At the PBEsol level, the neutral aluminum vacancy in tetragonal ordered In0.6Al0.4N (space group I-4m2) (50-atom host supercell, chemical potentials taken from the elemental phases) shows a defect formation energy of 9.0 eV.
According to PBEsol, the neutral oxygen vacancy (site 4 of 5) in triclinic SrBiVO5 (space group P-1) (32-atom host supercell, chemical potentials taken from the elemental phases) has a defect formation energy of 4.6 eV.
According to HSE06, the neutral oxygen vacancy (3-fold site) in orthorhombic InAsO4 (space group Cmcm) (36-atom host supercell, chemical potentials taken from the elemental phases) has a defect formation energy of 3.1 eV.
At the PBEsol level, neutral antisite aluminum on the zirconium sublattice in hexagonal Zr2Ti3Al (space group P-62c) (36-atom host supercell, chemical potentials taken from the elemental phases) shows a defect formation energy of -0.1 eV.
At the HSE06 level, the neutral oxygen vacancy (next to 1 Fe) in orthorhombic ScBiFe2O6 (space group Amm2) (30-atom host supercell, chemical potentials taken from the elemental phases) (remark: not the ground state) shows a defect formation energy of 3.3 eV.
At the MS1 level, the neutral niobium vacancy (site 1 of 2) in hexagonal Nb4ZnAlC2 (space group P-6m2) (32-atom host supercell, chemical potentials taken from the elemental phases) (remark: doubtful: it includes the strain energy of another functional's geometry) shows a defect formation energy of 3.9 eV.
According to PBEsol, neutral antisite bismuth on the gold sublattice (site 2 of 2) in monoclinic AuBiO2 (space group C2/m) (32-atom host supercell, chemical potentials taken from the elemental phases) (remark: doubtful) has a defect formation energy of -0.1 eV.
At the MACE-MPA-0 (machine-learned potential) level, neutral antisite titanium on the hafnium sublattice in tetragonal ordered Hf0.25Ti0.75N (space group I4/mmm) (32-atom host supercell, chemical potentials taken from the elemental phases) shows a defect formation energy of 0.1 eV.
According to PBEsol, the neutral gallium vacancy (site 3 of 3) in tetragonal RhCo4Ga5 (space group P4/mmm) (40-atom host supercell, chemical potentials taken from the elemental phases) has a defect formation energy of 2.0 eV.
At the rVV10 level, neutral antisite sulfur on the molybdenum sublattice in hexagonal TiMo2TaS8 (space group P-6m2) (36-atom host supercell, chemical potentials taken from the elemental phases) shows a defect formation energy of 5.1 eV.
At the r2SCAN level, the neutral vanadium vacancy in cubic VF3 (space group Pm-3m) (fluorine-rich, 32 atoms/cell) (remark: doubtful) shows a defect formation energy of -7.2 eV.
According to r2SCAN+rVV10, the neutral indium vacancy (site 5 of 5) in monoclinic NiAg8In5 (space group Pm) (28-atom host supercell, chemical potentials taken from the elemental phases) has a defect formation energy of 0.8 eV.
According to r2SCAN+D3(BJ), a neutral Li-on-Rh antisite in Li2CuRhO4 (space group P2/m) (32-atom cell, from the pure elements) has a defect formation energy of -0.8 eV.
According to r2SCAN, neutral antisite iridium on the niobium sublattice in tetragonal NbIr2Rh (space group P4/mmm) (32-atom host supercell, chemical potentials taken from the elemental phases) has a defect formation energy of 3.6 eV.
At the PET-MAD-S 1.6 (machine-learned potential) level, the neutral tungsten vacancy (site 1 of 2) in trigonal Nb2W2MoC5 (space group P3m1) (40-atom host supercell, chemical potentials taken from the elemental phases) shows a defect formation energy of 5.7 eV.
According to LDA, a neutral Hf-on-Sc antisite in Sc2HfPt9 (space group P4/mmm) (24-atom cell, from the pure elements) (remark: doubtful: it includes the strain energy of another functional's geometry) has a defect formation energy of -0.4 eV.